DFT results

* W (Pm-3n), Ag migration by the interstitial mechanism: PBEsol on r2SCAN geometries (remark: not checked against measurements) highest saddle-point energy along the Ag diffusion path relative to bulk Ag 9.71 eV
* HfB2 (P6/mmm), W migration by the interstitial mechanism: RPBE on r2SCAN geometries (remark: not checked against measurements; may not be converged with the cell's size; a lower path may be missing) highest saddle-point energy along the W diffusion path relative to bulk W 15.39 eV
* tantalum (P42/mnm, no. 136), diffusion of interstitial beryllium: PBEsol on r2SCAN geometries (remark: not checked against measurements) highest saddle-point energy along the Be diffusion path relative to bulk Be 2.37 eV
* titanium diboride (P6/mmm, no. 191), diffusion of interstitial rhenium: optB86b-vdW on r2SCAN geometries (remark: not checked against measurements; may not be converged with the cell's size) highest saddle-point energy along the Re diffusion path relative to bulk Re 13.34 eV
* TaN (P-62m), Ag migration by the interstitial mechanism: r2SCAN (remark: not checked against measurements; may not be converged with the cell's size) highest saddle-point energy along the Ag diffusion path relative to bulk Ag 13.36 eV